Calculations on an O atom (bonded to 2 Ga and 1 Zn; 2.87 Å from the defect) at an O vacancy with one H 3.9 Å away (charge -1; as H on metal; the missing O was bonded to 3 Ga; the metals nearest to the vacant site are Ga at 1.3 Å, Ga at 1.5 Å, Zn at 1.8 Å, Zn at 3.2 Å and Zn at 3.3 Å) in Ga-Zn-O in the amorphous phase (Ga:Zn at. ratio 1:1) with r²SCAN (remark: not checked against measurements; a learned potential made the glass; metals trap two of the electrons; without the cell's charged background, about 0.2 eV higher per unit of positive charge; with the core hole its sign may differ) yield an initial-state O 1s core-level shift (CLS) from the mean O binding energy in the defect-free film of -0.19 eV and an initial-state oxygen 1s core-electron binding energy minus that of the same atom without the defect of -0.39 eV.
Calculations on N out-diffusion at the Si/Ti-terminated C54-TiSi2(131) surface (axes a < b < c, the most weakly bound atom of an adsorbed layer of 9.5 N atoms/nm² (7 per cell), with the others left on the surface, from its most stable site 2.15 to 4.3 Å deep to that up to 2.15 Å deep) with RPBE on rescaled rev-vdW-DF2 geometries (remark: not checked against measurements; the layer reconstructs the surface, and other reconstructions may be lower; not the effective barrier, as the route passes a lower minimum that would trap the atom) yield an E_TS − E_IS without zero-point energy of 0.04 eV.
Calculations on the Ca–Cl complex (CaZr–ClO) in monoclinic zirconia (charge -1, on the O site with 3 Zr at 2.05 to 2.16 Å, atom: Zr with 6 O at 2.07 to 2.21 Å and 1 Cl at 2.46 Å, 2.5 Å from the defect) with r²SCAN yield a ground-state Bader charge of Zr of 2.58 e and a shift in the QTAIM atomic charge of Zr from its value in the defect-free crystal of -0.08 e.
With GGA-PBEsol, we obtain for the band of the rock of CH3 bonded to Al (mixed with the bend of OH bonded to two Al; the lower in wavenumber of 2 such; one mode per cell) at the reacting site after the step O-SiMe3* + AlMe3 → O-AlMe2* + SiMe4 (earlier: SiMe3(NMe2) binds at O-H and loses NMe2 as HNMe2) on hydroxylated α-Al2O3(0001), with 15.3 bridging OH per nm² (1.4 nm² cell) (remark: not checked against measurements; the product may have lower forms; less sure, as it couples to atoms that were held; rough, from few k-points) an IR intensity per cell summed over both in-plane directions of 48 km/mol.
With r²SCAN molecular dynamics, we obtain for one impact of a neutral 5 eV O atom on restructured variant of non-crystalline Si3N4 carrying both NH and F (incident along the normal, aimed at a point 0.1 Å from the highest Si atom, on a line that passes 0.69 Å from F 0.6 Å above the top and 0.10 Å from Si 0.8 Å below the top, slab at 0 K) (remark: not checked against measurements; one trajectory, not a mean; a learned potential made the glass) a relaxed depth of the remaining O relative to the host's highest atom, positive below of -0.1 Å, a number of ruptured slab bonds left unhealed between the remaining atoms after relaxation of 1 and a N_new, new bonds in the slab between remaining atoms after relaxing of 0.00.
Calculations on H interstitial near the amorphous La2O3/amorphous SiO2 interface (2.4 Å into the amorphous SiO2 from interface 1, bonded to 1 O at charge +1, bonded to 1 Si at charge -1, Fermi level at the VBM of amorphous La2O3, against H2 molecules) with HISS (remark: one site in one model; includes a wider rearrangement of the stack; not converged with the cell's size; not checked against measurements) yield a formation energy for a defect charge of -1 of 4.45 eV.
With PBEsol ΔSCF on r²SCAN+rVV10 geometries, we obtain for an N atom (in H3N2; bonded to H and N, and to 2 Pt of the surface) of the adsorbed product of the step N2H4 → NHNH2* + H* (N2H4 dissociates at a bond to H) on Pt(111) (clean surface) (coverage 0.94 per nm²) (remark: not checked against measurements; the program warned about the relaxation's electronic state; the product may have lower forms) a vacuum-referenced N 1s binding-energy shift (work function of the adsorbate-free surface added) vs. gas-phase N2H4 (N bonded to 2 H and N) of -0.48 eV.
With HISS, we obtain for a near-interface Ga dangling bond (three N neighbours) with an extra H, Si3N4 on polar-face GaN (0.6 Å into the GaN from interface 1, the Ga face, (0001), of GaN against Si3N4) (remark: one site in one model; shallow levels aren't counted; a lower structure may be missing; the passivant doesn't stay bonded at the defect; a form with H as a separate proton is probably lower; the defect moves or rebonds away from this site) a most stable defect charge state with the Fermi energy at the valence-band maximum of GaN of 0.00 e and an equilibrium charge state with E_F at the conduction band edge of GaN of -2 e.
With DD-r²SCAN, we obtain for the N–P complex (NC–PC) in 4H-silicon carbide (in its lowest form at each charge) (remark: the pair may not be bound; its two charges lie on unlike sites or axes; not checked against measurements) a (+2/+1) charge transition level above the VBM of 2.71 eV, a pressure coefficient of ε(+2/+1) − E_V of 4 meV/GPa and a d[E_C − ε(+2/+1)]/dP of -1 meV/GPa.
With rev-vdW-DF2, we obtain for the reaction Rh(EtCp)(cod)* → Rh(cyclo[C(CHCH3)CHCHCHCH])(cod)* + H* on Rh(211) precovered with 1.1 (EtCp) per nm² (1.78 nm² cell, cod: 1,5-cyclooctadiene) a stretched C-H bond length in the TS geometry (bond breaking) of 1.56 Å, a ν_imag of the transition state (magnitude, slab frozen) of 786 cm⁻¹, a net atomic Bader charges summed over the adsorbate in the transition state of -0.34 e and a ΔE_ZPE‡ for the forward reaction of -0.20 eV.
Calculations on the band of the antisymmetric C-H stretch of CH3 bonded to three Ru (6 modes per cell) at the reacting site after the step AlMe2* → AlMe* + Me* (earlier: AlMe3 monomer dissociates at its bond to Me) on Ru(0001) (clean) (1.0 nm² cell) with r²SCAN+rVV10 (remark: such values missed their lab check in r2SCAN+rVV10; one Me had left the Al atom beforehand, which the equation doesn't show; the product may have lower forms) yield an intensity-weighted average harmonic wavenumber of 2841 cm⁻¹, an anharmonic frequency (Morse estimate) of 2695 cm⁻¹ and a harmonic wavenumber ν̃ of the deuterated analogue (D instead of H) of 2097 cm⁻¹.
Calculations on an F atom (bonded to N; one of 2 alike) of intact adsorbed NF3 on clean m-HfO2(001) (coverage 0.95 per nm²) with r²SCAN ΔSCF on r²SCAN+rVV10 geometries (remark: not checked against measurements; the surface is metastable, as it has a lower form; at best metastable, as a reacted form is lower; less sure, as electrons probably drifted into a level that the hole pulls down) yield a F 1s XPS chemical shift referenced to the F atom bonded to N in the free NF3 molecule of -0.33 eV and a final-state effect on the F 1s core-electron binding energy shift from F bonded to N in gaseous NF3 of -1.90 eV.
With rev-vdW-DF2, we obtain for the in-layer B interstitial in free-standing InSe monolayer (remark: the same atoms are lower as another defect; not checked against measurements) a formation energy of the neutral defect relative to α-B of 3.68 eV.
Calculations on wurtzite GaN co-doped with Zn (37.5% of cation sites) and W (12.5% of cation sites) (stress-free, one quasi-random Ga24Zn18W6N48 cell) with r²SCAN+rVV10 yield an effective coordination number around N of 3.7 and a mean bond length of nitrogen atoms of 1.951 Å.
With r²SCAN+rVV10//rev-vdW-DF2, we obtain for the reaction CH2* → CH* + H* on Ir(100) (remark: the same calculation in rev-vdW-DF2 missed its lab check) a reaction barrier measured from the adsorbed reactant of 0.20 eV.
Calculations on B on Ga's site next to Sc on Ga's site in wurtzite GaN (P63mc) (in its lowest form at each charge) with DD-r²SCAN (remark: not checked against measurements) yield a V_rel (q = 0) of -7.3 Å^3, a slope of the defect formation energy versus biaxial strain in the (001) plane (tensile positive) for charge state 0 of 120 meV/%, a minimum ∂E_form/∂ε over orientations, uniaxial tension along [100] with lateral relaxation, charge state 0 of 35 meV/% and a strain derivative of the defect formation energy for uniaxial stress along [100] (tensile strain positive), charge state 0, maximum over defect orientations of 51 meV/%.
With dielectric-dependent range-separated hybrid r²SCAN, we obtain for a pair of substitutional C atoms on adjacent top and bottom Se sites in freestanding monolayer 2H-WSe2 (remark: a charge is only barely stable) a lowest-energy charge state for a mid-gap Fermi level of -1 e, a highest stable charge state of 1 e and a minimum stable defect charge q_min of -2 e.
Calculations on the band of the Ga-O stretch of OH bonded to Ga (the lower in wavenumber of 2 such; one mode per cell) at the reacting site before the step O-H* + TiCl4 → O-TiCl3* + HCl on amorphous InGaZnO4 with a surface OH density of 6.9 nm⁻² (1.2 nm² cell) with r²SCAN+rVV10 (remark: not checked against measurements; one small patch, and a learned potential made the glass) yield an integrated IR absorption intensity per cell, polarised along the surface normal of 27 km/mol.
Calculations on the gas-phase oxidative addition Pt(CH3)2(CO) + SiH2Cl2 → PtH(SiHCl2)(CH3)2(CO) with collision-limit rate theory on CCSD(T)//ωB97X-D3(BJ) (remark: the same calculation in ωB97M-V missed its lab check on rates; no saddle was found, and the real rate may be far lower; may be far slower at low pressure; the bond is only partly broken in the product) yield a decadic logarithm of an upper limit on the reaction rate constant in cm³ per molecule per second at 100 °C in the high-pressure limit of -9.6, a decadic logarithm of an upper limit on the reaction rate constant in cm³ per molecule per second at 200 °C in the high-pressure limit of -9.5, a decadic logarithm of an upper limit on the reaction rate constant in cm³ per molecule per second at 300 °C in the high-pressure limit of -9.5 and a decadic logarithm of an upper limit on the reaction rate constant in cm³ per molecule per second at 400 °C in the high-pressure limit of -9.5.
With PBEsol on HSE06 geometries, we obtain for the Ca–vacancy complex (CaGa–VO) in β-gallium oxide (charge 0, spin 1/2, on the O site with 3 Ga at a mean 1.91 Å and the Ga site with 6 O at a mean 2.00 Å, about C1 symmetry, nucleus: O with 3 Ga at 1.85 to 1.97 Å, 1.85 Å from the atom with the most spin) (remark: this charge is never the stable one) a ¹⁷O Fermi contact term of -56.1 MHz, a uniaxial hyperfine constant b of the oxygen-17 nucleus (A∥ = a + 2b) of -10.1 MHz, a ¹⁷O quadrupolar coupling constant C_Q of 6.46 MHz and an atomic spin population (Voronoi partitioning) of 0.067 electrons.
With DD-r²SCAN, we obtain for Ni incorporated on the Mg sublattice (NiMg) in periclase (magnesium oxide) (net spin 1 μB at charge +1 and 2 μB at charge 0) (remark: such values missed their lab check) a FWHM at 0 K of the luminescence from electron capture by a centre of charge +1 of 0.84 eV.
Calculations on a ZrN/Hf0.5Zr0.5O2/ZrN capacitor (polar Pca2_1 (001) film, (110) electrodes, short-circuited) (8 cation planes thick, ordered alloy, rock-salt ZrN strained to fit the film, abrupt single-domain model, polarization counted from cubic fluorite) with PBEsol on r²SCAN+rVV10 geometries (remark: not checked against measurements; the electrode is strained by up to 6.4%; an electrode reconstructed) yield an E_z in the film (+z along the out-of-plane polarization) of -1.3 MV/cm.
Calculations on an O atom (bonded to 2 In and 1 Ga at 1.81 to 2.15 Å) in In-Ga-O in the amorphous phase (In:Ga at. ratio 1:2) (defect-free, quenched sample 6) with r²SCAN (remark: such values missed their lab check; a learned potential made the glass) yield a ¹⁷O quadrupolar coupling constant C_Q of -4.05 MHz and an EFG asymmetry parameter η of 0.86.
With r²SCAN molecular dynamics, we obtain for the recoil ejection of SiF from the surface of α-cristobalite SiO2(101) with 4.9 single silanols per nm² after addition of 0.6 HF per nm² (kick along the outward normal to the group SiF as a whole, which has 3 Si-O bonds to the surface and whose Si lies 3.13 Å below the highest atom, 1.63 nm² cell at 0 K, one trajectory after a recoil of 27.94 eV) a SiF displacement along the outward normal at t = 5.08 fs of 0.53 Å, a SiF displacement along the outward normal at t = 10.34 fs of 1.03 Å, a SiF displacement along the outward normal at t = 16.95 fs of 1.56 Å, a SiF displacement along the outward normal at t = 24.15 fs of 2.05 Å, a SiF displacement along the outward normal at t = 32.2 fs of 2.53 Å and a SiF displacement along the outward normal at t = 41.64 fs of 3.03 Å.
With r²SCAN+rVV10//rev-vdW-DF2, we obtain for the reaction Al(CH3)2Cl* → Al(CH3)2* + Cl* on Al-terminated θ-CuAl2(001) precovered with 8.2 Cl per nm² (1.46 nm² cell) (remark: the same calculation in rev-vdW-DF2 missed its lab check on clean surfaces' barriers; the surface itself rearranges; the layer rearranges into a higher form than its reference, and a lower one may exist; only an estimate, as no saddle converged) a reaction barrier measured from the adsorbed reactant of 1.53 eV and an E_a,app (from the gas-phase reactant) of 1.10 eV.
Calculations on the aqueous conversion of [Cd(CH2N5)(OH)(H2O)4] (octahedral, singlet, ligand bound by 1 ring N) to [Cd(CH2N5)(OH)(H2O)3] (trigonal bipyramidal, singlet, ligand bound by 1 ring N) (balanced by liquid water; ligand, in any protonation state: 5-aminotetrazolate) with ωB97M-V/SMD//B3LYP-D4 with 12 explicit outer waters and a learned potential's vibrations (remark: not checked against measurements; unsure by about 10 kJ/mol) yield a ΔG⦵ at 25 °C of 11.0 kJ/mol.
Calculations on the aqueous cleavage of the Ti-O bond of Ti(OH)3-OTi(OH)3 (a cluster model of TiO2) by H3PO4 (2 further explicit waters, etchant at 1 mol/L, a path on which the metal first binds the new group) with B3LYP-D4/C-PCM (remark: this method missed its lab check; B3LYP-D4 and ωB97M-V disagree, so the saddle may be misplaced; the metal has fewer neighbors than in many solids, so may react far more easily than its film; the metal may hold too few waters; ωB97M-V's barriers on metals are below measured ones; forms with a further bridge, which can be much lower, were left out) yield a free energy difference at 25 °C between the two points that fix the ωB97M-V barrier (upper minus lower) of 24.8 kJ/mol.
With r²SCAN+rVV10//rev-vdW-DF2, we obtain for CHOH adsorbed on Mo(321) precovered with 2.4 (Cp) per nm² (1.67 nm² cell) (remark: the same calculation in rev-vdW-DF2 missed its lab check on clean surfaces; the layer has a lower arrangement that the search missed; the clean surface's cell may differ in width) a change in adsorption energy relative to the clean surface (positive = weaker binding) of -0.07 eV.
Calculations on a Ga atom (bonded to 4 O; 2.79 Å from the defect) at interstitial H (charge +1; as a hydroxyl; nearest metals Zn at 2.4 Å, In at 2.5 Å, Zn at 2.7 Å, In at 2.8 Å and Ga at 2.8 Å) in a-InGaZnO (In:Ga:Zn = 3:1:2) with LAK on r²SCAN geometries (remark: such values missed their lab check; a learned potential made the glass) yield a ⁷¹Ga quadrupolar coupling constant C_Q of 12.5 MHz.
With rev-vdW-DF2, we obtain for the reaction SiICH2CHCH2* → CH2CHCH2* + SiI* on Ni/Si-terminated NiSi(010) (axes b < a < c) (remark: the saddle has no imaginary mode on a rigid slab; the barrier may be too low, as DFT didn't follow the whole path) a stretched C-Si bond length in the TS geometry (bond breaking) of 2.19 Å, a net atomic Bader charges summed over the adsorbate in the transition state of -0.72 e and a ΔE_ZPE‡ for the forward reaction of -0.02 eV.
Calculations on the reactant complex of the gas-phase protolysis ReCl5 + HN(CH3)2 → Re(N(CH3)2)Cl4 + HCl (triplet) with PW6B95-D3(BJ)//ωB97X-D3(BJ) (ωB97X-V for some structures) (remark: not checked against measurements; strong spin-orbit coupling is left out) yield an enthalpy at 298 K with respect to the infinitely separated reactants of -123.8 kJ/mol.
With r²SCAN, we obtain for the C interstitial near the SiO2/4H-SiC(1-100) interface (0.6 Å into the amorphous SiO2 from interface 2, bonded to 1 O + 1 Si at charge +2, bonded to 3 Si at charge -2) (remark: one site in one model; includes a wider rearrangement of the stack; the same calculation in HSE06 missed its lab check) a thermodynamic transition level ε(0/-1) relative to the 4H-SiC valence band maximum of 2.42 eV.